We ran PBEsol on Ti substituting for Mo at a ⟨100⟩ edge dislocation in molybdenum (Mo) (#229) (⟨100⟩(011) slip system, dislocation line along ⟨011⟩, one defect every 8.9 Å along the dislocation) and found that its shortest bond length of Ti at the dislocation core is 2.51 Å, its Löwdin charge on Ti at the dislocation core is 0.36 e, its distance of the lowest-energy site from the dislocation core centre is 1.6 Å and its ΔV/V (Voronoi) of its most favorable site in the clean core is 23.7 %.